{"compound": "monoclinic zirconium(IV) oxide", "system": "Sc atom occupying a Zr lattice site adjacent to a Ta atom occupying a Zr lattice site, q = 0", "method": "DFT (r2SCAN)", "net Bader charge of one oxygen atom located 1.2 Å from the centre of the defect [e]": -1.26, "net Bader charge of one oxygen atom located 1.4 Å from the centre of the defect [e]": -1.31, "net Bader charge of one oxygen atom located 2.5 Å from the centre of the defect [e]": -1.25, "net Bader charge of one oxygen atom located 2.7 Å from the centre of the defect [e]": -1.36, "net Bader charge of one oxygen atom located 2.8 Å from the centre of the defect [e]": -1.34, "net Bader charge of one oxygen atom located 2.9 Å from the centre of the defect [e]": -1.36}
{"compound": "bare 4H-SiC(11-20)", "system": "O atom (bonded to C, and to Si of the surface) of intact adsorbed acetylacetone (enol), adsorbed at a surface density of 0.93 × 10¹⁴ per cm²", "method": "r2SCAN on r2SCAN+rVV10 geometries", "remark": "at best metastable, as a reacted form is lower", "ground-state Bader charge of O [e]": -1.41, "net Bader charge of the core-ionized oxygen atom, core-hole charge included [e]": -0.82, "ΔN_Bader of the adsorbate (core-hole state minus ground state, overestimates charge transfer)": 0.35}
{"compound": "hydroxylated hexagonal La₂O₃(0001) (10.0 OH/nm²)", "system": "O atom (in AlClHO; bonded to H and Al; accepting an H bond from O) of the adsorbed product of the step O-AlCl2* + H2O → O-AlCl(OH)* + HCl (earlier: AlCl3 monomer binds at O-H and loses Cl as HCl), adsorbed at a surface density of 0.83 × 10¹⁴ per cm²", "method": "r2SCAN on r2SCAN+rVV10 geometries", "remark": "one of several forms of this termination; the surface is metastable, as it has a lower form; the product may have lower forms; a little less sure, as it converged slowly", "net Bader charge of the core-ionized oxygen atom, core-hole charge included [e]": -0.99, "ΔN_Bader of the adsorbate (core-hole state minus ground state, overestimates charge transfer)": 0.12}
{"compound": "magnesium monoxide", "system": "Au atom occupying a Mg lattice site, q = -1", "method": "DFT (r2SCAN)", "mean Bader charge on 6 O atoms at 2.3 Å from the defect centre [e]": -1.56, "mean Bader charge on 9 Mg atoms at 3.0 Å from the defect centre [e]": 1.67, "mean Bader charge on 4 Mg atoms at 4.3 Å from the defect centre [e]": 1.66}
{"compound": "aluminium nitride", "system": "Li atom occupying an Al lattice site adjacent to an O atom occupying a N lattice site, charge -1, atom: O with 3 Al at 1.85 to 1.86 Å and 1 Li at 2.18 Å, part of the defect", "method": "DFT (r2SCAN)", "ground-state Bader charge of O [e]": -1.71}
{"compound": "α-aluminum(III) oxide", "system": "Mg atom occupying an Al lattice site adjacent to a N atom occupying an O lattice site, q = +2", "method": "DFT (r2SCAN)", "net Bader charge of one oxygen atom located 1.7 Å from the centre of the defect [e]": -1.08, "net Bader charge of one aluminum atom located 2.2 Å from the centre of the defect [e]": 2.49, "net Bader charge of one oxygen atom located 2.2 Å from the centre of the defect [e]": -1.10, "net Bader charge of one oxygen atom located 2.3 Å from the centre of the defect [e]": -1.66, "net Bader charge of one aluminum atom located 2.4 Å from the centre of the defect [e]": 2.50, "net Bader charge of one oxygen atom located 2.4 Å from the centre of the defect [e]": -1.65}
{"compound": "β-Si3N4(0001) with 6.0 Si-H and 6.0 NH per nm²", "system": "O atom (bonded to Si of the surface; accepting an H bond from N) of reacted O3 (split into OH (with H from the slab, on Si), O (on Si) and O (on N)), coverage 0.67 per nm²", "method": "r2SCAN on r2SCAN+rVV10 geometries", "remark": "other products may be lower", "ground-state Bader charge of O [e]": -1.19}
{"compound": "hafnon (hafnium(IV) silicate)", "system": "P atom occupying a Si lattice site adjacent to a H interstitial defect, q = 0", "method": "DFT (r2SCAN)", "mean Bader charge on 3 O atoms at 1.7 Å from the defect centre [e]": -1.43, "net Bader charge of one oxygen atom located 2.4 Å from the centre of the defect [e]": -1.43, "net Bader charge of one oxygen atom located 2.6 Å from the centre of the defect [e]": -1.47, "net Bader charge of one silicon atom located 2.7 Å from the centre of the defect [e]": 3.18, "net Bader charge of one hafnium atom located 2.8 Å from the centre of the defect [e]": 2.73, "mean Bader charge on 2 O atoms at 2.8 Å from the defect centre [e]": -1.48}
{"compound": "HfZrO4", "space_group": "Pc", "system": "F on O's site next to Y on Hf's site, polar orthorhombic phase, Hf and Zr in alternate (001) planes, charge 0, on the O site with 2 Hf at 2.04 to 2.13 Å and 1 Zr at 2.17 Å", "method": "DFT (r2SCAN)", "net Bader charge of one oxygen atom located 4.9 Å from the centre of the defect [e]": -1.33}
{"compound": "clean β-Ga₂O₃(010) surface", "system": "surface O atom (bonded to 2 Ga, and to C of the adsorbate; 0.9 Å above the adsorbate-free surface's top heavy atom) beside intact adsorbed HCOOH, adsorbed at a surface density of 0.73 × 10¹⁴ per cm²", "method": "r2SCAN on r2SCAN+rVV10 geometries", "remark": "the surface is metastable, as it has a lower form; at best metastable, as a reacted form is lower; a bond of the surface opens", "ground-state Bader charge of O [e]": -1.17, "net Bader charge of the core-ionized oxygen atom, core-hole charge included [e]": -0.71}
{"compound": "SiO₂(101) (α-cristobalite, single SiOH: 4.9 nm⁻²)", "system": "O atom (in C3H9O4Si; bonded to 2 O) of the adsorbed product of the step O-SiHMe(OEt)* + O3 → O-SiMe(OEt)(OOOH)* (earlier: SiHMe(OEt)2 binds at O-H and loses OEt as EtOH), adsorbed at a surface density of 0.61 × 10¹⁴ per cm²", "method": "r2SCAN on r2SCAN+rVV10 geometries", "remark": "the product may have lower forms; less sure, as electrons probably drifted into a level that the hole pulls down", "net Bader charge of the core-ionized oxygen atom, core-hole charge included [e]": 0.04, "ΔN_Bader of the adsorbate (core-hole state minus ground state, overestimates charge transfer)": 0.18}
{"compound": "hydroxylated rutile SnO2(110), with 4.7 terminal OH and 4.7 bridging OH per nm²", "system": "surface O atom (bonded to 2 Sn, and to Zn of the adsorbate; 0.7 Å below the adsorbate-free surface's top heavy atom; one of 2 alike) beside the adsorbed product of the step O-H* + O-ZnEt* → (O)2Zn* + C2H6 (earlier: ZnEt2 binds at O-H and loses Et as C2H6), coverage 0.78 per nm²", "method": "r2SCAN on r2SCAN+rVV10 geometries", "remark": "the product may have lower forms", "ground-state Bader charge of O [e]": -1.26, "net Bader charge of the core-ionized oxygen atom, core-hole charge included [e]": -0.78}
{"compound": "hydroxylated cubic bixbyite In₂O₃(111) (3.4 bridging OH/nm²)", "system": "surface O atom (bonded to 3 In, and to Zn of the adsorbate; 0.4 Å below the adsorbate-free surface's top heavy atom) beside the adsorbed product of the step O-ZnEt* + H2O → O-Zn(OH)* + C2H6 (earlier: ZnEt2 binds at O-H and loses Et as C2H6), adsorbed at a surface density of 0.56 × 10¹⁴ per cm²", "method": "r2SCAN on r2SCAN+rVV10 geometries", "remark": "the product may have lower forms", "ground-state Bader charge of O [e]": -1.28, "net Bader charge of the core-ionized oxygen atom, core-hole charge included [e]": -0.81}
{"compound": "hydroxyl-covered monoclinic HfO₂(001) with a bridging OH density of 7.6 × 10¹⁴ cm⁻²", "system": "surface O atom (bonded to 2 Hf, and to Al of the adsorbate; 0.6 Å below the adsorbate-free surface's top heavy atom) beside the adsorbed product of the step O-H* + AlCl3 → O-AlCl2* + HCl, adsorbed at a surface density of 0.95 × 10¹⁴ per cm²", "method": "r2SCAN on r2SCAN+rVV10 geometries", "remark": "the product may have lower forms", "ground-state Bader charge of O [e]": -1.45, "net Bader charge of the core-ionized oxygen atom, core-hole charge included [e]": -0.85}
{"compound": "rhombohedral lanthanum aluminium oxide", "space_group": "#167", "system": "Si atom occupying an Al lattice site adjacent to a H interstitial defect, q = 0", "method": "DFT (r2SCAN)", "net Bader charge of one oxygen atom located 1.1 Å from the centre of the defect [e]": -1.50, "net Bader charge of one oxygen atom located 1.7 Å from the centre of the defect [e]": -1.56, "net Bader charge of one oxygen atom located 2.2 Å from the centre of the defect [e]": -1.56, "mean Bader charge on 2 La atoms at 2.4 Å from the defect centre [e]": 2.08, "net Bader charge of one oxygen atom located 2.5 Å from the centre of the defect [e]": -1.56, "net Bader charge of one aluminum atom located 2.7 Å from the centre of the defect [e]": 2.51}
{"compound": "TiN(111)/a-HfO₂/TiN(111) (+5.2 O/nm²)", "system": "O atom (bonded to 1 Hf at 2.09 Å and 3 Ti at 2.12 to 2.19 Å; 1.3 Å outside the electrode's outer plane) in a stack", "method": "DFT (r2SCAN)", "remark": "one small model of the interface; the stack has a lower, rebuilt form", "ground-state Bader charge of O [e]": -1.39}
{"compound": "added oxygen atom in amorphous Ta₃₉Al₁₄N₄₇", "system": "in one cell, at the highest saddle of the easiest endless path, with nearby atoms Al 1.90, Al 1.94, Ta 1.99 Å away", "method": "DFT (r2SCAN)", "remark": "a learned potential made the glass", "Bader charge on O [e]": -1.45, "estimated partial volume per O atom [Å³]": 5.4, "max. host atom displacement (N moves most) [Å]": 0.62}
{"compound": "hydroxylated anatase TiO₂ (001) facet with 4.7 singly coordinated OH groups per nm²", "system": "surface O atom (bonded to 2 H and Ti; donating an H bond to O; 0.4 Å above the adsorbate-free surface's top heavy atom) beside reacted MeSO3H (split into CH3O3S (on Ti) and H (on O)), adsorbed at a surface density of 0.78 × 10¹⁴ per cm²", "method": "r2SCAN on r2SCAN+rVV10 geometries", "remark": "the real surface's full reconstruction is left out; other products may be lower", "ground-state Bader charge of O [e]": -1.31, "net Bader charge of the core-ionized oxygen atom, core-hole charge included [e]": -0.87}
{"compound": "amorphous Ta₂O₅ with 4.7 OH groups/nm²", "system": "surface O atom (bonded to H and 2 Ta, and to Zr of the adsorbate; donating an H bond to N; 1.7 Å below the adsorbate-free surface's top heavy atom) beside the adsorbed product of the step O-H* + Zr(NMe2)4 → O-Zr(NMe2)3* + HNMe2, adsorbed at a surface density of 0.79 × 10¹⁴ per cm²", "method": "r2SCAN on r2SCAN+rVV10 geometries", "remark": "one small patch, and a learned potential made the glass; the surface is metastable, as it has a lower form; the product may have lower forms", "ground-state Bader charge of O [e]": -1.32, "net Bader charge of the core-ionized oxygen atom, core-hole charge included [e]": -1.06}
{"compound": "ZnO(10-10) (wurtzite), hydroxylated, with 3.0 terminal OH/nm², 3.0 bridging OH/nm² and 3.0 H₂O/nm²", "system": "O atom (in CHO2; bonded to C; accepting 2 H bonds from O) of reacted HCOOH (split into CHO2 (on Zn) and H (on O)), adsorbed at a surface density of 0.75 × 10¹⁴ per cm²", "method": "r2SCAN on r2SCAN+rVV10 geometries", "remark": "other products may be lower", "ground-state Bader charge of O [e]": -1.26, "net Bader charge of the core-ionized oxygen atom, core-hole charge included [e]": -0.72, "ΔN_Bader of the adsorbate (core-hole state minus ground state, overestimates charge transfer)": 0.22}
{"compound": "ZrSiO4", "space_group": "I41/amd", "system": "vacancy of O next to a vacancy of Zr, charge 0", "method": "DFT (r2SCAN)", "net Bader charge of one oxygen atom located 2.3 Å from the centre of the defect [e]": -1.45, "net Bader charge of one oxygen atom located 2.4 Å from the centre of the defect [e]": -0.79, "mean Bader charge on 3 O atoms at 2.5 Å from the defect centre [e]": -1.45, "net Bader charge of one silicon atom located 2.9 Å from the centre of the defect [e]": 3.19, "net Bader charge of one zirconium atom located 3.0 Å from the centre of the defect [e]": 2.74, "net Bader charge of one oxygen atom located 3.0 Å from the centre of the defect [e]": -0.84}
{"compound": "α-quartz GeO2", "space_group": "P3121", "system": "Hf on Ge's site next to Si on Ge's site, charge 0, atom: O with 1 Si at 1.61 Å and 1 Hf at 1.94 Å, 1.6 Å from the defect", "method": "DFT (r2SCAN)", "ground-state Bader charge of O [e]": -1.45, "O Bader charge variation ΔQ with respect to the perfect lattice [e]": -0.19}
{"compound": "a-Al₂O₃ between two W(110) contacts (6.2 extra O/nm²)", "system": "O atom (bonded to 2 Al at 1.84 to 1.88 Å and 2 W at 2.14 to 2.23 Å; 2.8 Å from the defect's centre; 1.7 Å into the amorphous Al2O3 from the electrode's outer plane) at H on O's site (1.5 Å into the amorphous Al2O3 from the electrode's outer plane) in a stack", "method": "DFT (r2SCAN)", "remark": "one small model of the interface; the stack has a lower, rebuilt form; includes a wider rearrangement of the stack; atoms move off their sites", "ground-state Bader charge of O [e]": -1.55, "screening charge (electrons gained) on the core-hole atom in bands within roughly 1 eV of EF": -0.01}
{"compound": "nickel monosilicide", "space_group": "#62", "system": "V_Ni–O complex, O in 3-fold Si coordination", "method": "DFT (r2SCAN)", "Bader charge on O [e]": -1.74, "O Bader volume [Å³]": 11.0}
{"compound": "a-Al₂O₃ between two Mo(110) contacts (6.2 extra O/nm²)", "system": "O atom (bonded to 2 Al at 1.81 to 1.84 Å and 1 Mo at 2.16 Å; 2.7 Å from the defect's centre; 1.9 Å into the amorphous Al2O3 from the electrode's outer plane) at interstitial O (1.1 Å outside the electrode's outer plane) in a stack", "method": "DFT (r2SCAN)", "remark": "one small model of the interface; the stack has a lower, rebuilt form", "ground-state Bader charge of O [e]": -1.55, "screening charge (electrons gained) on the core-hole atom in bands within roughly 1 eV of EF": -0.01}
{"compound": "added oxygen atom in amorphous Ti₄₂C₁₇N₄₁", "system": "in one simulation cell, at the highest saddle point of the most favorable long-range diffusion path, 1.85, 2.02 and 2.12 Å from neighboring Ti atoms", "method": "DFT (r2SCAN)", "remark": "a learned potential made the glass", "Bader charge on O [e]": -1.16, "estimated partial volume per O atom [Å³]": 4.5, "max. host atom displacement (Ti moves most) [Å]": 0.59}
{"compound": "Ti₂AlN", "space_group": "#194", "system": "V_N–O complex, O in 6-fold Ti coordination", "method": "DFT (r2SCAN)", "Bader charge on O [e]": -1.46, "O Bader volume [Å³]": 9.9}
{"compound": "Mo(110)–monoclinic HfO₂(010)–Mo(110) junction with O added at an areal density of 5.6 nm⁻²", "system": "O atom (bonded to 3 Hf at 2.09 to 2.16 Å and 1 Ti at 2.32 Å; bonded to the added Ti; 4.3 Å into the monoclinic HfO2(010) from the electrode's outer plane) at Ti on Hf's site (3.2 Å into the monoclinic HfO2(010) from the electrode's outer plane) in a stack", "method": "DFT (r2SCAN)", "remark": "one small model of the interface", "ground-state Bader charge of O [e]": -1.35, "screening charge (electrons gained) on the core-hole atom in bands within roughly 1 eV of EF": 0.00}
{"compound": "clean Al(111)", "system": "O atom (in O3Ru; bonded to Ru, and to 2 Al of the surface; one of 2 alike) of reacted RuO4 (split into O3Ru (on Al) and O (on Al)), adsorbed at a surface density of 0.91 × 10¹⁴ per cm²", "method": "r2SCAN on r2SCAN+rVV10 geometries", "remark": "other products may be lower", "ground-state Bader charge of O [e]": -1.51, "net Bader charge of the core-ionized oxygen atom, core-hole charge included [e]": -0.96, "ΔN_Bader of the adsorbate (core-hole state minus ground state, overestimates charge transfer)": 0.56}
{"compound": "amorphous InGaZnO₄ with 6.9 OH groups/nm²", "system": "surface O atom (bonded to H and In, and to Pt of the adsorbate; level with the adsorbate-free surface's top heavy atom) beside intact adsorbed Pt(MeCp)Me3, adsorbed at a surface density of 0.86 × 10¹⁴ per cm²", "method": "r2SCAN on r2SCAN+rVV10 geometries", "remark": "one small patch, and a learned potential made the glass; the surface is metastable, as it has a lower form; partly dissociated, with a bond stretched by over 18%; a bond of the surface opens", "ground-state Bader charge of O [e]": -1.24, "net Bader charge of the core-ionized oxygen atom, core-hole charge included [e]": -1.05}